Calculated properties

Crystal  Space group  System  Method  Remark  Result
an O vacancy in a stack of amorphous Al2O3 between Pt(111) electrodes  -  2.3 Å from the electrode's outer plane at interface 1, at a site bonded to 2 Al + 1 Pt, 9.9×10¹³ per cm²  DFT-HSE06  one site in one model; only metastable here; run without spin  Bader charge transfer from defect to electrode, in electrons gained by the electrode 1.12
Sb substituting for Si at the (112)[1-10] symmetric tilt grain boundary in C11b WSi2  -  one solute atom per 0.82 nm²  DFT-r2SCAN  not checked against measurements  Rice-Wang embrittlement energy per solute atom, signed negative for embrittlers and positive for cohesion enhancers, solute at its lowest-energy site on either fracture surface -2.13 eV; change in the Griffith work of interfacial separation due to the solute (most stable site on either fracture surface) -0.42 J m-2; E(solute at its most stable site on either fracture surface) − E(solute substituted in bulk WSi2) -3.19 eV
low-density a-InGaZnO4 model with ρ = 5.24 g·cm⁻³  -  O atom (bonded to 3 In; 2.73 Å from the defect) at interstitial H (charge -1; as H on metal; nearest metals Ga at 1.6 Å, Zn at 2.4 Å, Zn at 2.4 Å, Zn at 2.8 Å and In at 3.0 Å)  DFT-r2SCAN  such values missed their lab check; a learned potential made the glass; usually not the lowest form at this charge  nuclear quadrupole coupling constant C_Q of ¹⁷O 2.62 MHz; electric field gradient asymmetry parameter 0.78
w-AlN:In with In at 16.7% of cation sites  -  stress-free, Al40In8N48 SQS supercell, one configuration, monodomain  DFT (LDA)  the same calculation in r2SCAN+rVV10 missed its lab check  piezoelectric coefficient d33 5.7 pm/V; piezoelectric coefficient d31 -2.6 pm/V; piezoelectric coefficient d15 -4.0 pm/V; effective piezoelectric coefficient d33,f of a clamped film along c 4.10 pm/V
aqueous cleavage of the Ti-N bond of Ti(OH)3-NHTi(OH)3 (a cluster model of the oxidised surface of a nitride of Ti) by HO2⁻ (keeping its O-O bond)  -  extra explicit waters: 3, etchant: 1 M, path: new group binds to the metal first  PBE0-D3(BJ)/SMD//B3LYP-D4  this method missed its lab check; includes the metal's uptake of water; the metal may hold too few waters; forms with a further bridge, which can be much lower, were left out  product-complex free energy at 25 °C, referenced to the free reactants -134.9 kJ/mol
reaction TiHCl3(g) + e⁻ → TiCl3⁻(g) + H(g)  -  -  CCSD(T)//ωB97X-D3(BJ)  not checked against measurements; some of this molecule's thresholds have a large triples correction  thermochemical onset at 0 K 0.30 eV
tantalum nitride (Ta2N)  P-3m1  vacancies created by randomly removing Ta atoms, 5% of Ta sites, equivalent to 3.0 per 100 total lattice sites  DFT-PBEsol  -  Fermi-level DOS per atom 0.40 states/(eV atom)
the reaction O2* → 2 O* on Al-terminated RuAl(100) precovered with 16.7 O per nm²  -  1.07 nm² cell  harmonic transition-state theory on r2SCAN+rVV10//rev-vdW-DF2  the same calculation in rev-vdW-DF2 missed its lab check on clean surfaces' barriers; the surface itself rearranges; the layer rearranges into a lower form than its reference; it may split as it lands; the layer has a lower arrangement that the search missed; the barrier may be too high, as the path starts above the reactants' lowest state; counts from the reactant's rearranged layer; the top may be too high, as its layer is in a higher form than the reactant's; no saddle was found on the path  log10 of the forward rate coefficient in s⁻¹ at 200 °C 9.3; log10 of the forward rate coefficient in s⁻¹ at 300 °C 10.1; log10 of the forward rate coefficient in s⁻¹ at 400 °C 10.6
amorphous 5:1:6 indium-gallium-zinc oxide  -  O atom (neighbours Zn at 1.91 Å (which has 3 O), Zn at 1.97 Å (4 O), Zn at 2.03 Å (4 O), Zn at 2.07 Å (4 O); 2.57 Å from the defect) at an O vacancy holding one H (charge -1; as H on metal; the missing O was bonded to 1 In, 1 Ga and 2 Zn; nearest metals Zn at 2.0 Å, In at 2.1 Å, Zn at 2.3 Å, Ga at 2.4 Å and Zn at 2.9 Å)  HSE06 ΔSCF on r2SCAN geometries  not checked against measurements; a learned potential made the glass; it may ionize in a larger cell; metals trap two of the electrons, and in HSE06 such forms are almost never as stable as charge +1; without the cell's charged background, about 0.2 eV higher per unit of positive charge  O 1s core-level shift (CLS) from the mean O binding energy in the pristine film 0.53 eV
Sc5Pd4Si6  Immm  r2SCAN structure, axes a < b < c  LAK  -  G/A (ballistic) across (111) 0.256 ×10¹⁵ S/m²
the gas-phase dissociation WPhCl5⁺ → WPhCl4 + Cl⁺  -  -  ωB97M-V//ωB97X-D3(BJ)  not checked against measurements  fragmentation energy at 0 K 5.95 eV
diamond cubic Si  Fd-3m  interstitial Ta, charge +1, spin 1, about C3v symmetry, nucleus: Si with 4 Si at 2.33 to 2.36 Å, 4.82 Å from the atom with the most spin, mean of 3 alike  r2SCAN on HSE06 geometries  the ground state is unsure; sensitive to the k-mesh; the isotropic part lacks core polarization  Fermi-contact hyperfine coupling a for silicon-29 -15.7 MHz; axial component b of the ²⁹Si hyperfine tensor (A∥ = a + 2b) -1.69 MHz
gas-phase ion-pair formation e⁻ + PHEt → PEt⁺ + H⁻ + e⁻  -  -  ωB97M-V//ωB97X-D3(BJ)  not checked against measurements  thermochemical onset at 0 K 10.46 eV
wurtzite ZnO with indium substituted on 12.5% of cation sites and a compensating cation-vacancy concentration of 6.25% of cation sites  -  zero external stress, random alloy modelled by one Zn39In6O48 SQS  DFT-r2SCAN  the same calculation in r2SCAN+rVV10 missed its lab check  ε_xx^∞ (x ⊥ c) 4.40; high-frequency dielectric constant parallel to the c axis 4.45
gas-phase dissociative ionization e⁻ + c-C3F6 → C3F5 (SMILES F[C]1C(F)(F)C1(F)F) + F⁺ + 2 e⁻  -  parent molecule: hexafluorocyclopropane  PBE0-D3(BJ)//ωB97X-D3(BJ)  -  thermochemical onset at 0 K 22.27 eV
fourth intermediate in the aqueous cleavage of the Si-N bond of Si(NH2)2-NH in the ring Si(NH2)2NH(SiH2NH) (a cluster model of silicon nitride) by water (helped by H3PO4)  -  3 further explicit waters, etchant at 1 mol/L, associative path; at this point: adduct  B3LYP-D4/C-PCM  -  length of the Si–N bond to the leaving group 2.031 Å
HCHO on Si-terminated Mo3Si(110)  -  -  r2SCAN+rVV10//rev-vdW-DF2  the same calculation in rev-vdW-DF2 missed its lab check on binding energies  ΔG of adsorption at 200 °C and a pressure of 10 Pa, harmonic adsorbate model -0.09 eV; ΔG of adsorption at 300 °C and a pressure of 10 Pa, harmonic adsorbate model 0.17 eV; ΔG of adsorption at 400 °C and a pressure of 10 Pa, harmonic adsorbate model 0.42 eV
the gas-phase oxidative addition RhCl(PF3)2 + HI → RhHClI(PF3)2  -  -  ωB97M-V on a saddle from the learned potential OrbMol-v2  not checked against measurements; DFT didn't confirm this saddle  transition-state energy without ZPE or thermal corrections vs. the free reactants (singlet route, step 2 of 2) -64.5 kJ/mol
pair of neutral Zn and I atoms in vacuum  -  for the lowest state found, signed by the polarity of the iodine end  scalar-relativistic r2SCAN  -  μ at 0.7 Å separation 0.64 D; μ at 0.8 Å separation 0.36 D; μ at 0.9 Å separation 0.69 D; μ at 1 Å separation 1.33 D; μ at 1.1 Å separation 1.56 D; μ at 1.2 Å separation 1.50 D
CH2OH* → HCHO* + H* on C49 TiSi2(021) (Si-terminated, a < c < b setting)  -  -  RPBE//rev-vdW-DF2  -  forward activation barrier from the adsorbed reactant 0.77 eV
pristine Al(111) surface  -  reaction MoCl5 → MoCl4* + Cl* (dissociative adsorption), 1.10 nm² supercell  r2SCAN+rVV10  -  ZPE contribution to the surface reaction barrier E_a, referenced to the adsorbed reactant -0.01 eV; ZPE correction to the transition state energy, referenced to the separated reactants 0.00 eV; zero-point vibrational contribution to ΔE_ads in the pre-reaction state 0.01 eV; zero-point vibrational energy (ZPVE) correction to the reaction energy of the product relative to the separated reactants 0.00 eV
nickel (100) surface, bare before adsorption, with 16.7 × 10¹⁴ H atoms/cm² adsorbed  -  0.96 nm² supercell  r2SCAN+rVV10  -  mean QTAIM (Bader) atomic charge of added H bonded to 4 Ni -0.24 e; average H–Ni distance for added H with 4 bonded Ni neighbours 1.799 Å
bare MgO(100)  -  F atom (bonded to Mg of the surface) of reacted CF2 (split into CO (with O from the slab, on Mg) and 2 × F (on Mg)), coverage 0.71 per nm²  PBEsol ΔSCF on r2SCAN+rVV10 geometries  not checked against measurements; other products may be lower  F 1s BE shift (reference: F attached to C in CF2 vapor) -8.52 eV
bare W(110) surface  -  surface W atom (bonded to 10 W, and to N of the adsorbate; 0.2 Å above the adsorbate-free surface's top heavy atom; one of 3 alike) beside intact adsorbed HfCp(NMe2)3, coverage = 0.88/nm2  r2SCAN ΔSCF on r2SCAN+rVV10 geometries  its lab check passed, but had no case like this  W 4f7/2 core-electron binding energy (CEBE) from E_F on a scale anchored to one measured line 31.30 eV; W 4f7/2 CLS relative to the substrate component -0.09 eV; initial-state component of the W 4f7/2 binding energy shift with respect to the substrate line 0.08 eV; core-hole screening contribution to the W 4f7/2 BE shift relative to the substrate signal -0.17 eV